TiPtAl (P-62c); r²SCAN; Al quadrupolar coupling magnitude 5.11 MHz; highest ν_NQR(Al) 1.53 MHz
Ba2MgZn (P4/mmm); r²SCAN; Mg quadrupolar coupling magnitude 1.14 MHz; highest ν_NQR(Mg) 0.341 MHz; principal component of the electric field gradient at the zinc site 0.78 ×10²¹ V/m²; Zn-site field-gradient asymmetry parameter 0.00; Zn quadrupolar coupling magnitude 2.30 MHz; highest ν_NQR(Zn) 0.691 MHz
Ac3Cu2MnO9 (P-3m1); r²SCAN+U; Mn quadrupolar coupling magnitude 15.4 MHz; highest ν_NQR(Mn) 4.63 MHz
La4GeN2 (Cmcm); r²SCAN; N quadrupolar coupling magnitude 0.671 MHz; highest ν_NQR(N) 0.506 MHz
Ca3Ga3NbSi2O14 (P321); r²SCAN; Ga quadrupolar coupling magnitude 20.3 MHz; highest ν_NQR(Ga) 10.2 MHz; principal component of the electric field gradient at the niobium site -5.30 ×10²¹ V/m²; Nb-site field-gradient asymmetry parameter 0.00; Nb quadrupolar coupling magnitude 41.0 MHz; highest ν_NQR(Nb) 6.83 MHz
La2Mg3Ga2 (C2/m); r²SCAN; Ga quadrupolar coupling magnitude 37.0 MHz; highest ν_NQR(Ga) 18.5 MHz
Ru-1212 (Sr2GdCu2RuO8) (P4/mbm); r²SCAN+U; Gd quadrupolar coupling magnitude 224 MHz; highest ν_NQR(Gd) 113 MHz; principal component of the electric field gradient at the copper site -10.1 ×10²¹ V/m²; Cu-site field-gradient asymmetry parameter 0.00; Cu quadrupolar coupling magnitude 53.6 MHz; highest ν_NQR(Cu) 26.8 MHz
CaCu2GeSe4 (I-42m); r²SCAN; Cu quadrupolar coupling magnitude 9.36 MHz; highest ν_NQR(Cu) 4.68 MHz; principal component of the electric field gradient at the germanium site -0.034 ×10²¹ V/m²; Ge-site field-gradient asymmetry parameter 0.00; Ge quadrupolar coupling magnitude 0.160 MHz; highest ν_NQR(Ge) 0.027 MHz
Hf2Ni2Ga (P4/mbm); r²SCAN; Ni quadrupolar coupling magnitude 22.7 MHz; highest ν_NQR(Ni) 12.0 MHz; principal component of the electric field gradient at the gallium site 6.49 ×10²¹ V/m²; Ga-site field-gradient asymmetry parameter 0.00; Ga quadrupolar coupling magnitude 26.8 MHz; highest ν_NQR(Ga) 13.4 MHz
SrCaN (C2/m); r²SCAN+rVV10; Ca quadrupolar coupling magnitude 1.56 MHz; highest ν_NQR(Ca) 0.320 MHz; principal component of the electric field gradient at the nitrogen site 1.17 ×10²¹ V/m²; N-site field-gradient asymmetry parameter 0.01; N quadrupolar coupling magnitude 0.580 MHz; highest ν_NQR(N) 0.436 MHz
Hf3Zr3MnTe2 (P-62m); r²SCAN; Zr quadrupolar coupling magnitude 12.3 MHz; highest ν_NQR(Zr) 3.65 MHz; principal component of the electric field gradient at the manganese site 0.16 ×10²¹ V/m²; Mn-site field-gradient asymmetry parameter 0.00; Mn quadrupolar coupling magnitude 1.24 MHz; highest ν_NQR(Mn) 0.372 MHz
Sr2CaAu4Al3 (P-4m2); r²SCAN; Ca quadrupolar coupling magnitude 2.86 MHz; highest ν_NQR(Ca) 0.613 MHz
La6Ru2Zn (C2/m); r²SCAN; Zn quadrupolar coupling magnitude 5.36 MHz; highest ν_NQR(Zn) 1.48 MHz
BaSrSiS4 (P21/m); r²SCAN+rVV10; Sr quadrupolar coupling magnitude 30.7 MHz; highest ν_NQR(Sr) 4.96 MHz; principal component of the electric field gradient at the silicon site 0.34 ×10²¹ V/m²; Si-site field-gradient asymmetry parameter 0.03
Hf2TiPd (P4/mmm); r²SCAN; Ti quadrupolar coupling magnitude 27.3 MHz; highest ν_NQR(Ti) 5.86 MHz; principal component of the electric field gradient at the palladium site -10.5 ×10²¹ V/m²; Pd-site field-gradient asymmetry parameter 0.00; Pd quadrupolar coupling magnitude 168 MHz; highest ν_NQR(Pd) 50.5 MHz
BaCaAg2Zn2 (P-3m1); r²SCAN; Ca quadrupolar coupling magnitude 0.851 MHz; highest ν_NQR(Ca) 0.182 MHz; principal component of the electric field gradient at the silver site 6.11 ×10²¹ V/m²; Ag-site field-gradient asymmetry parameter 0.00; principal component of the electric field gradient at the zinc site 4.99 ×10²¹ V/m²; Zn-site field-gradient asymmetry parameter 0.00
SrCeInCl6 (P-31c); r²SCAN+U; In quadrupolar coupling magnitude 14.1 MHz; highest ν_NQR(In) 2.35 MHz; principal component of the electric field gradient at the chlorine site -3.30 ×10²¹ V/m²; Cl-site field-gradient asymmetry parameter 0.55; Cl quadrupolar coupling magnitude 6.52 MHz; highest ν_NQR(Cl) 3.42 MHz
Ni3Sn-type ZrNi3; r²SCAN; Ni quadrupolar coupling magnitude 12.9 MHz; highest ν_NQR(Ni) 7.29 MHz
BaYb2Sb2 (P-3m1); r²SCAN+rVV10; Sb quadrupolar coupling magnitude 21.9 MHz; highest ν_NQR(Sb) 6.58 MHz
MnPt3Ga (C2/c); r²SCAN; Ga quadrupolar coupling magnitude 10.8 MHz; highest ν_NQR(Ga) 6.03 MHz
SrIrAs (I41md); r²SCAN; As quadrupolar coupling magnitude 17.7 MHz; highest ν_NQR(As) 9.63 MHz
RbLuNiO3 (Cmcm); r²SCAN+U; Lu quadrupolar coupling magnitude 1498 MHz; highest ν_NQR(Lu) 297 MHz; principal component of the electric field gradient at the nickel site -15.0 ×10²¹ V/m²; Ni-site field-gradient asymmetry parameter 0.22; Ni quadrupolar coupling magnitude 58.7 MHz; highest ν_NQR(Ni) 29.6 MHz
CsKBe2Cl6 (C2/c); r²SCAN+rVV10; K quadrupolar coupling magnitude 0.705 MHz; highest ν_NQR(K) 0.363 MHz; principal component of the electric field gradient at the beryllium site 0.98 ×10²¹ V/m²; Be-site field-gradient asymmetry parameter 0.04; Be quadrupolar coupling magnitude 1.26 MHz; highest ν_NQR(Be) 0.628 MHz
Ca2Ni4AlP3 (P-4m2); r²SCAN; Al quadrupolar coupling magnitude 10.9 MHz; highest ν_NQR(Al) 3.27 MHz
InGa3Sn3 (R-3); r²SCAN; Ga quadrupolar coupling magnitude 15.4 MHz; highest ν_NQR(Ga) 8.87 MHz; principal component of the electric field gradient at the tin site 2.33 ×10²¹ V/m²; Sn-site field-gradient asymmetry parameter 0.80
LiGdO2 (Pnma); r²SCAN; Gd quadrupolar coupling magnitude 231 MHz; highest ν_NQR(Gd) 125 MHz
Cs2Al2O(AsO4)2 (P-1); r²SCAN; Al quadrupolar coupling magnitude 8.67 MHz; highest ν_NQR(Al) 2.60 MHz; principal component of the electric field gradient at the arsenic site -10.4 ×10²¹ V/m²; As-site field-gradient asymmetry parameter 0.08; As quadrupolar coupling magnitude 78.1 MHz; highest ν_NQR(As) 39.1 MHz
KLi2VCl6 (R-3); r²SCAN+U+rVV10; Li quadrupolar coupling magnitude 0.013 MHz; highest ν_NQR(Li) 0.006 MHz; principal component of the electric field gradient at the vanadium site 7.73 ×10²¹ V/m²; V-site field-gradient asymmetry parameter 0.00; V quadrupolar coupling magnitude 9.72 MHz; highest ν_NQR(V) 2.08 MHz
BaCoAm2S5 (I4/mcm); r²SCAN; Co quadrupolar coupling magnitude 85.0 MHz; highest ν_NQR(Co) 18.2 MHz
Sc3Cu2In (P4/mmm); r²SCAN; In quadrupolar coupling magnitude 134 MHz; highest ν_NQR(In) 22.3 MHz
Hf(HPO3)2 (P-3m1); r²SCAN+rVV10; O quadrupolar coupling magnitude 5.53 MHz; highest ν_NQR(O) 1.66 MHz
PuMnBe2H8 (P-31m); r²SCAN; Be quadrupolar coupling magnitude 0.765 MHz; highest ν_NQR(Be) 0.382 MHz